First-principles data

GGA-PBEsol gives neutral Va(Sr) in Sc2SrO4 (Fd-3m) (56-atom cell) a mean outward NN displacement Δr around the defect of 0.025 Å and a max. displacement of host atoms of 0.071 Å.
DFT-LDA gives Mo substituting for Nb (6-fold site) in Nb3B2 (P4/mbm) (1 in 18) a density of states within about 0.4 eV of the Fermi energy of 0.310 states/eV per atom.